Q: What does LDA give for CdHgO4V in Cm?
A: The density of electronic states g(E) within roughly 0.2 eV on either side of the Fermi level is 0.279 states/eV per atom, the spin polarization near E_F is 89.89 % and the largest on-site spin moment is 1.048 μB.

Q: What does HSE06 give for BaSiF6 in R-3m (+2% uniaxial strain along [0001])?
A: The lowest zone-center optical phonon frequency (negative if imaginary) is 35.28 cm^-1.

Task: estimate the mBEEF result for CNVZr in I41md.
Answer: E_form -1.0 eV/atom

Task: estimate the LDA result for GaOPS2Se in P1.
Answer: atomic volume 20 Å^3/atom

Q: What does r2SCAN give for MgRhSi in P-62m (constrained to the MgRhGa lattice)?
A: The phonon resistivity ρ_ph perpendicular to c at room temperature is 97.72 μΩ cm, the phonon-limited electrical resistivity ρ_c at room temperature is 51.67 μΩ cm, the EPC constant λ is 1.059 and the electronic MFP λ_e (T = 300 K) is 3.097 nm.

Task: estimate the PET-OMAD-S+D3(BJ) (machine-learned potential) result for GaIn2Se2Te in P3m1.
Answer: E_form -0.4 eV/atom

Q: What does PBEsol give for Na2In2SeTe3 in C2?
A: The mean bond length between the In site and its 4 nearest neighbours is 2.736 Å.

Task: estimate the LDA result for Ag3AsS4 in I-42m (remark: doubtful: it includes the strain energy of another functional's geometry).
Answer: E_form -0.1 eV/atom